Calculated properties

Formula; Case; Theory; Zero-point correction to the activation barrier (from the adsorbed state) [eV]; Zero-point correction to the transition-state energy (relative to the separated reactants) [eV]; Zero-point correction to the adsorption energy before reaction [eV]; Zero-point correction to the reaction energy (from the separated reactants to the product) [eV]
2×1-reconstructed Si(001) with rebonded SB steps, otherwise H-terminated; reaction SiH4(g) → SiH3* + H* (dissociative adsorption) at two neighbouring rebonded atoms at a step's foot (bare Si and bare Si), 4.73 nm² cell; r²SCAN+rVV10; -0.05; -0.03; 0.02; 0.05